4H-CSi, Cl_{C}, h configuration on the C sublattice, M(q = +1) = 0 μ_B, M(q = 0) = 1 μ_B by HISS (remark: the spin is unsure; such barriers missed their lab check, and real ones can be far lower) => Marcus-theory energy barrier to electron capture, initial charge +1 0.00 eV, Marcus barrier for valence-band hole capture by the 0 charge state 1.52 eV